Relaxed structures from a DFT study of interstitial H at the P core of the 30° Shockley partial in InP (F-43m)

They can include metastable forms and reference structures, such as a clean host or a free molecule. Learned potentials proposed many of the starting structures, and made any amorphous part.

The defect in the dipole's cell (HIn288P288, charge -1), relaxed in r2SCAN:
577
Lattice="22.3452 -20.4671 0.9988 21.172 20.4671 -0.9253 0 0 16.707" pbc="T T T"
P 13.011 9.787 -0.417
In 27.556 7.234 -0.252
In 15.44 10.63 -0.279
In 29.918 10.675 -0.325
P 15.471 13.191 -0.252
P 17.904 6.385 -0.234
P 25.15 6.381 -0.196
In 20.321 7.232 -0.195
P 20.296 9.788 -0.207
P 27.524 9.789 -0.247
In 22.711 10.641 -0.198
P 22.722 13.198 -0.154
In 17.898 14.041 -0.17
In 25.133 14.061 -0.181
In 18.008 3.829 -0.134
P 17.97 16.597 -0.075
P 25.182 16.616 -0.094
In 20.396 17.465 -0.051
P 13.444 -0.497 0.15
In 15.794 0.399 0.071
In 27.996 -2.975 0.226
In 13.5 -3.034 0.337
P 32.977 -3.741 0.362
In 32.951 -6.32 0.475
P 8.745 -7.254 0.647
In 11.158 -6.423 0.56
P 11.125 -3.899 0.616
In 6.418 -2.964 0.768
In 35.418 -2.929 0.848
P 6.577 -0.406 0.897
In 4.202 0.438 1.016
P 42.953 -0.443 1.098
In 40.564 0.422 1.168
P 4.413 2.997 1.241
P 35.616 -0.398 1.282
In 6.855 3.834 1.295
P 6.92 6.399 1.396
In 35.922 3.884 1.521
P 35.968 6.433 1.561
In 9.357 7.211 1.585
P 11.839 2.871 1.676
P 33.518 3.126 1.69
P 14.233 6.345 1.748
In 31.147 7.291 1.707
P 31.132 9.833 1.74
In 11.797 10.672 1.652
In 14.259 3.77 1.844
P 28.764 6.388 1.829
In 16.657 7.208 1.84
P 16.652 9.772 1.817
In 26.321 10.641 1.848
In 28.828 3.829 1.887
P 21.533 6.381 1.9
In 23.943 7.231 1.893
P 23.912 9.786 1.887
In 19.074 10.627 1.878
P 19.096 13.186 1.92
P 26.322 13.193 1.895
In 21.513 14.045 1.94
P 31.263 -0.454 1.974
P 19.216 2.971 1.965
P 26.43 2.972 1.954
In 21.618 3.826 1.971
P 21.573 16.603 2.034
In 23.989 17.474 2.008
P 24.181 -0.439 2.1
In 11.92 0.285 2.064
In 19.375 0.418 2.117
In 26.578 0.419 2.064
In 21.931 -16.622 2.25
P 16.997 -0.444 2.166
P 19.524 -17.486 2.3
P 22.002 -14.062 2.333
In 24.415 -13.207 2.333
In 21.991 -6.39 2.333
P 21.93 -3.836 2.255
P 29.233 -3.835 2.347
In 17.098 -2.996 2.296
In 24.34 -2.99 2.26
In 33.506 0.661 2.331
In 17.197 -13.194 2.399
P 17.201 -10.642 2.43
P 24.442 -10.648 2.364
In 19.606 -9.793 2.374
In 26.861 -9.8 2.404
P 19.584 -7.239 2.356
P 26.855 -7.242 2.374
In 29.276 -6.391 2.447
P 14.717 -3.874 2.414
In 31.653 -2.95 2.386
P 31.728 -10.679 2.538
In 14.76 -6.417 2.458
In 12.378 -9.821 2.567
P 12.367 -7.283 2.617
P 34.166 -7.219 2.59
In 7.553 -6.405 2.749
In 9.966 -2.952 2.735
In 36.601 -6.401 2.824
P 7.575 -3.864 2.829
P 36.659 -3.842 2.918
In 39.107 -3.012 3.018
In 7.84 0.388 3.005
P 2.977 -0.431 3.083
In 0.59 0.432 3.145
P 39.365 -0.463 3.236
In 36.976 0.37 3.352
P 8.073 2.953 3.378
P 10.075 -0.559 3.552
P 37.091 2.953 3.573
In 10.541 3.697 3.693
P 10.573 6.298 3.688
In 34.775 7.265 3.669
In 32.38 3.987 3.807
P 32.344 6.513 3.799
In 12.988 7.198 3.809
P 13.004 9.777 3.757
In 29.927 10.652 3.844
P 17.888 6.369 3.94
In 27.558 7.236 3.92
P 27.525 9.788 3.927
In 15.43 10.629 3.893
P 15.457 13.193 3.924
P 15.536 2.939 3.955
P 30.036 2.967 3.962
In 17.946 3.81 4.017
In 25.225 3.824 4.038
P 25.154 6.379 3.978
In 20.306 7.219 3.98
P 20.286 9.776 3.967
In 22.701 10.632 3.977
P 22.712 13.188 4.021
In 17.883 14.037 4.009
In 25.123 14.049 3.991
In 30.124 0.389 4.102
P 22.827 2.969 4.065
P 17.943 16.595 4.114
P 25.168 16.606 4.082
In 20.365 17.463 4.128
P 13.363 -0.468 4.239
P 20.598 -0.44 4.203
P 27.734 -0.448 4.19
In 15.733 0.382 4.23
In 22.985 0.417 4.183
P 23.122 -17.475 4.334
In 25.544 -16.613 4.328
In 20.722 -2.992 4.341
In 18.308 -16.632 4.395
P 25.624 -14.052 4.421
In 20.79 -13.209 4.426
In 23.221 -9.797 4.447
P 23.207 -7.241 4.428
P 18.326 -3.847 4.378
P 25.565 -3.842 4.368
In 27.982 -2.989 4.408
P 18.384 -14.07 4.474
In 28.049 -13.206 4.478
P 20.81 -10.65 4.46
P 28.087 -10.642 4.501
In 16.001 -9.807 4.534
P 15.983 -7.261 4.53
In 18.379 -6.398 4.452
In 25.623 -6.397 4.45
P 32.99 -3.729 4.536
In 13.505 -2.995 4.498
P 13.602 -10.663 4.628
In 30.515 -9.792 4.606
P 30.532 -7.219 4.553
In 32.953 -6.312 4.648
In 11.166 -6.453 4.728
P 8.749 -7.273 4.816
P 11.144 -3.924 4.782
In 6.405 -2.985 4.931
In 35.457 -2.972 5.019
P 6.533 -0.425 5.075
In 33.593 0.653 5.129
In 4.163 0.439 5.191
P 42.878 -0.442 5.282
In 40.489 0.423 5.368
P 4.399 2.996 5.418
In 6.845 3.827 5.447
P 35.837 -0.475 5.486
P 6.912 6.391 5.573
In 35.95 3.89 5.68
P 35.976 6.436 5.746
In 9.35 7.204 5.737
P 11.828 2.841 5.83
In 11.791 10.672 5.819
P 33.562 3.101 5.865
P 14.221 6.334 5.918
In 31.141 7.293 5.909
P 31.132 9.831 5.925
In 14.255 3.757 6
In 28.819 3.831 6.031
P 28.758 6.388 6.003
In 16.647 7.201 6.011
P 16.645 9.765 5.988
In 26.314 10.622 6.023
P 19.194 2.971 6.117
P 26.425 2.97 6.13
In 21.603 3.82 6.139
P 21.529 6.375 6.072
In 23.941 7.221 6.065
P 23.904 9.776 6.062
In 19.068 10.618 6.052
P 19.09 13.176 6.093
P 26.303 13.173 6.069
In 21.505 14.037 6.113
P 31.47 -0.381 6.178
P 21.555 16.595 6.203
In 23.964 17.468 6.174
P 17.018 -0.447 6.296
P 24.16 -0.445 6.296
In 12.021 0.286 6.298
In 19.393 0.421 6.275
In 26.546 0.417 6.267
In 21.904 -16.616 6.42
P 21.932 -3.841 6.443
In 24.341 -2.994 6.445
P 19.498 -17.485 6.475
P 21.992 -14.057 6.508
In 24.405 -13.196 6.504
P 24.439 -10.638 6.538
P 19.587 -7.242 6.544
P 26.862 -7.229 6.549
In 21.994 -6.395 6.516
P 29.258 -3.807 6.519
In 17.12 -2.998 6.463
In 17.205 -13.196 6.578
P 17.205 -10.645 6.618
In 19.609 -9.795 6.557
In 26.859 -9.789 6.577
In 14.774 -6.426 6.624
In 29.285 -6.368 6.617
P 14.741 -3.879 6.554
In 31.682 -2.905 6.562
P 31.723 -10.685 6.711
In 12.392 -9.867 6.734
P 12.397 -7.337 6.761
P 34.161 -7.221 6.765
In 7.537 -6.451 6.914
In 9.95 -3.136 6.905
In 36.596 -6.406 7.012
P 7.533 -3.909 7.001
P 36.645 -3.849 7.126
In 39.084 -2.997 7.208
P 2.92 -0.436 7.238
In 7.645 0.407 7.208
In 0.548 0.435 7.302
P 39.306 -0.445 7.461
In 36.916 0.451 7.607
P 8.057 2.944 7.552
P 9.906 -0.653 7.696
P 37.092 3.006 7.768
In 10.538 3.715 7.808
P 10.562 6.31 7.86
In 34.768 7.26 7.857
P 13.002 9.782 7.929
In 32.365 3.901 7.958
P 32.353 6.452 7.97
In 12.986 7.208 7.97
In 29.915 10.646 8.023
P 15.543 2.957 8.123
P 30 2.999 8.131
P 17.893 6.376 8.11
In 27.554 7.222 8.101
P 20.284 9.777 8.144
P 27.518 9.776 8.104
In 15.434 10.624 8.067
P 15.464 13.185 8.101
In 30.18 0.453 8.209
P 22.821 2.968 8.236
In 17.958 3.82 8.183
In 25.224 3.822 8.214
P 25.147 6.376 8.156
In 20.313 7.221 8.154
In 22.7 10.627 8.153
P 22.701 13.182 8.196
In 17.89 14.036 8.183
In 25.11 14.034 8.165
P 25.128 16.588 8.25
P 27.787 -0.432 8.341
P 17.956 16.593 8.281
In 20.378 17.463 8.309
P 13.465 -0.481 8.358
P 20.567 -0.438 8.392
In 15.816 0.41 8.357
In 22.961 0.415 8.375
P 23.096 -17.474 8.502
In 25.508 -16.6 8.483
P 25.578 -3.834 8.547
In 20.715 -2.99 8.523
In 18.321 -16.621 8.585
P 25.611 -14.044 8.592
In 20.793 -13.206 8.608
In 28.036 -13.202 8.642
P 20.816 -10.648 8.642
In 23.226 -9.795 8.629
P 23.215 -7.238 8.609
In 18.373 -6.397 8.635
In 25.631 -6.39 8.627
P 18.317 -3.843 8.565
In 13.549 -3.027 8.638
In 27.996 -2.976 8.581
P 18.388 -14.062 8.659
P 28.08 -10.639 8.674
In 15.992 -9.807 8.716
P 15.973 -7.256 8.715
P 30.525 -7.209 8.726
P 32.977 -3.739 8.716
P 13.589 -10.659 8.831
In 30.502 -9.777 8.762
In 32.951 -6.318 8.825
In 11.188 -6.57 8.865
P 11.232 -4.058 8.869
P 8.743 -7.283 8.988
In 6.353 -3.018 9.093
In 35.419 -2.928 9.202
P 6.364 -0.454 9.222
In 4.034 0.456 9.359
P 42.924 -0.446 9.478
In 40.541 0.422 9.534
P 35.622 -0.398 9.64
P 4.344 3.002 9.579
In 6.773 3.834 9.581
P 6.899 6.395 9.743
In 35.925 3.883 9.884
P 35.97 6.433 9.935
In 9.319 7.277 9.873
P 9.95 -0.656 9.95
P 11.898 2.908 9.972
P 33.52 3.127 10.048
In 11.802 10.677 9.998
P 14.25 6.388 10.081
In 31.148 7.291 10.063
P 31.132 9.834 10.098
In 14.315 3.837 10.177
In 28.828 3.829 10.243
P 21.529 6.377 10.249
P 28.764 6.388 10.185
In 16.683 7.228 10.189
In 23.941 7.226 10.245
P 16.657 9.785 10.169
P 23.909 9.782 10.238
In 19.08 10.632 10.232
In 26.319 10.632 10.199
P 26.312 13.186 10.239
P 31.267 -0.452 10.33
P 19.194 2.971 10.288
P 26.43 2.972 10.309
In 21.604 3.821 10.311
P 19.096 13.189 10.274
In 21.514 14.044 10.296
In 12.233 0.364 10.397
In 26.579 0.419 10.424
P 21.568 16.601 10.39
In 23.982 17.467 10.366
P 16.956 -0.435 10.499
P 24.182 -0.44 10.466
In 19.351 0.419 10.466
In 21.916 -16.616 10.609
P 21.934 -3.837 10.621
In 17.106 -2.99 10.648
In 24.344 -2.99 10.621
P 19.513 -17.486 10.658
P 21.995 -14.059 10.69
In 24.406 -13.202 10.688
P 24.44 -10.644 10.72
In 19.609 -9.795 10.735
P 19.588 -7.241 10.722
P 26.854 -7.238 10.729
In 21.996 -6.392 10.693
P 14.718 -3.858 10.747
P 29.233 -3.833 10.702
In 31.654 -2.949 10.741
In 33.511 0.661 10.689
In 17.199 -13.196 10.761
P 17.204 -10.643 10.796
In 26.857 -9.794 10.756
In 14.757 -6.411 10.803
In 29.276 -6.388 10.8
In 9.974 -3.116 10.85
P 31.716 -10.636 10.877
In 12.38 -9.823 10.937
P 34.165 -7.216 10.943
P 12.366 -7.28 10.989
In 7.544 -6.429 11.086
P 7.561 -3.88 11.142
In 7.809 0.369 11.141
In 36.602 -6.399 11.177
P 36.659 -3.842 11.274
In 39.107 -3.013 11.379
P 2.953 -0.438 11.471
In 0.571 0.433 11.524
In 10.266 3.986 11.518
P 39.365 -0.465 11.61
In 36.976 0.367 11.716
P 7.999 2.918 11.681
P 37.094 2.95 11.935
P 10.562 6.427 12.018
In 34.771 7.286 12.036
P 13.009 9.79 12.113
In 32.381 3.993 12.163
P 32.344 6.52 12.157
In 13.041 7.218 12.156
In 15.439 10.64 12.248
In 29.929 10.672 12.197
P 15.555 2.968 12.294
P 30.038 2.971 12.318
P 17.899 6.378 12.293
P 25.154 6.383 12.332
In 20.32 7.227 12.334
In 27.559 7.244 12.274
P 20.296 9.784 12.321
P 27.528 9.799 12.28
In 22.712 10.639 12.331
P 15.461 13.202 12.279
In 25.14 14.059 12.345
P 22.817 2.972 12.411
In 17.979 3.82 12.361
In 25.219 3.826 12.388
P 22.726 13.197 12.373
In 17.89 14.042 12.366
P 25.201 16.619 12.423
P 27.738 -0.448 12.547
In 22.964 0.419 12.538
In 30.127 0.392 12.457
P 17.953 16.599 12.472
In 20.379 17.464 12.492
P 13.29 -0.449 12.594
P 20.568 -0.435 12.558
In 15.702 0.412 12.557
P 23.115 -17.474 12.691
In 25.532 -16.607 12.695
P 18.31 -3.837 12.741
P 25.568 -3.842 12.726
In 20.711 -2.988 12.698
In 18.31 -16.633 12.758
P 18.387 -14.071 12.834
P 25.616 -14.05 12.778
In 20.792 -13.21 12.788
In 28.036 -13.198 12.825
P 20.814 -10.651 12.819
In 23.224 -9.798 12.807
P 23.211 -7.242 12.787
In 18.371 -6.391 12.808
In 25.626 -6.396 12.808
In 13.476 -3.01 12.81
In 27.985 -2.989 12.766
P 28.084 -10.637 12.853
In 15.996 -9.792 12.891
P 15.969 -7.242 12.888
P 30.531 -7.214 12.908
P 32.99 -3.73 12.891
P 13.593 -10.637 13.01
In 30.508 -9.784 12.965
In 11.127 -6.352 13.048
In 32.954 -6.313 13.004
P 11.064 -3.779 13.057
P 8.74 -7.246 13.168
In 6.448 -2.984 13.277
P 6.714 -0.419 13.346
H 11.581 2.961 13.252
In 35.456 -2.974 13.375
In 4.288 0.424 13.497
In 33.593 0.655 13.486
P 42.895 -0.444 13.669
In 40.503 0.422 13.739
P 35.833 -0.477 13.845
P 4.429 2.987 13.76
In 6.854 3.844 13.834
P 6.909 6.401 13.915
In 35.949 3.894 14.036
P 35.978 6.441 14.101
In 9.328 7.223 14.132
P 33.562 3.104 14.219
In 11.799 10.674 14.184
P 14.257 6.381 14.282
In 31.142 7.314 14.262
P 16.664 9.793 14.344
P 31.128 9.856 14.281
In 14.463 3.832 14.417
In 28.817 3.84 14.383
P 21.533 6.378 14.429
P 28.761 6.399 14.357
In 16.685 7.237 14.37
In 23.944 7.229 14.421
P 23.913 9.785 14.417
In 19.088 10.637 14.408
In 26.322 10.64 14.379
P 19.11 13.193 14.447
P 26.32 13.193 14.426
P 31.47 -0.381 14.533
P 19.194 2.975 14.476
P 26.422 2.975 14.48
In 21.606 3.821 14.492
In 21.528 14.052 14.469
In 24.017 17.481 14.533
P 24.154 -0.443 14.643
In 19.34 0.42 14.624
In 26.541 0.421 14.617
P 12.117 2.8 14.566
P 21.597 16.609 14.557
P 16.941 -0.433 14.651
P 19.509 -17.485 14.835
In 21.917 -16.62 14.789
P 21.927 -3.838 14.796
In 17.075 -2.989 14.814
In 24.337 -2.992 14.798
In 12.121 0.228 14.765
P 21.998 -14.061 14.868
In 17.205 -13.189 14.933
In 24.41 -13.2 14.871
P 24.444 -10.641 14.896
In 19.609 -9.792 14.911
In 26.863 -9.791 14.937
P 19.584 -7.238 14.896
P 26.866 -7.231 14.905
In 21.991 -6.392 14.869
P 14.68 -3.842 14.911
P 29.26 -3.811 14.876
In 31.683 -2.905 14.918
P 17.205 -10.638 14.969
In 14.744 -6.393 14.972
In 29.289 -6.372 14.979
P 31.726 -10.673 15.067
In 12.366 -9.773 15.091
P 12.335 -7.219 15.121
P 34.164 -7.22 15.121
In 7.55 -6.409 15.28
In 9.946 -2.956 15.265
In 36.599 -6.404 15.368
P 7.566 -3.868 15.361
P 36.648 -3.848 15.48
In 7.861 0.412 15.524
In 39.089 -2.998 15.564
P 3.051 -0.424 15.582
In 0.647 0.428 15.654
P 39.305 -0.446 15.819
P 8.084 2.973 15.907
P 10.094 -0.552 15.973
In 36.916 0.451 15.962
P 37.096 3.005 16.118
P 10.577 6.335 16.216
In 34.761 7.281 16.197
In 10.513 3.758 16.314
In 32.363 3.907 16.308
P 32.352 6.459 16.319
In 13.005 7.212 16.353
P 15.613 2.957 16.541
P 29.998 3.003 16.481
In 30.178 0.456 16.56
P 22.82 2.971 16.592
In 25.224 3.826 16.568
P 20.553 -0.434 16.727
P 27.785 -0.432 16.69
In 22.95 0.417 16.718
P 23.136 -17.478 16.857
In 18.325 -16.621 16.939
In 25.557 -16.623 16.859
P 25.627 -14.06 16.948
P 18.296 -3.837 16.905
P 25.578 -3.835 16.897
In 20.698 -2.987 16.869
P 18.391 -14.062 17.01
In 20.796 -13.205 16.963
In 28.047 -13.208 17.015
P 20.818 -10.647 16.993
P 28.088 -10.644 17.03
In 23.228 -9.795 16.983
P 23.215 -7.238 16.959
In 18.36 -6.391 16.979
In 25.631 -6.391 16.981
In 15.986 -9.794 17.061
In 30.514 -9.793 17.141
P 15.957 -7.243 17.054
P 30.529 -7.221 17.085
P 13.579 -10.633 17.159
